Computed values

With a mean-field microkinetic model on rev-vdW-DF2 (worse than guessing on published processes), we obtain for the Ni₂Si thermal ALD recipe (first pulse: NiCl₂, second pulse: SiH₃Cl, substrate: Ni-terminated δ-Ni₂Si(100), axis convention: b < a < c) (doses: 10 Pa for 2 s then 100 Pa for 10 s, with 5 s purges) (remark: this model missed its lab check; growth from the precursor alone may be false; some by-products' volatility is assumed; saturation is unsure, as dense layers rebuild the surface; by-products leave only because the model's crowding weakens their binding; unlimited, CVD-like growth from an endless supply of gas, off the film's composition; the amount may depend on the film's assumed reach) a net Ni loading per cycle at T = 400 °C of 67 atoms/nm² and a net Si loading per cycle at T = 400 °C of 130 atoms/nm².
With a mean-field microkinetic model on RPBE//rev-vdW-DF2 (worse than guessing on published processes), we obtain for thermal atomic layer deposition of NiSi on the Ni/Si-terminated NiSi(111) surface with sequential pulses of cyclopentadienylnickel nitrosyl and SiH₃CH₃ (doses: 10 Pa for 2 s then 100 Pa for 10 s, with 5 s purges) (remark: this model missed its lab check; the model has no sink for the precursor's carbon, so any that stays limits growth; saturation is unsure, as dense layers rebuild the surface; no growth of NiSi, with solid Si3N4 favoured; that may be false, as this functional puts deposition too far uphill) a net Ni loading per cycle at T = 100 °C of 0.00 atoms/nm², a net Si loading per cycle at T = 100 °C of 0.00 atoms/nm², a net Ni loading per cycle at T = 200 °C of 0.00 atoms/nm² and a net Si loading per cycle at T = 200 °C of 0.00 atoms/nm².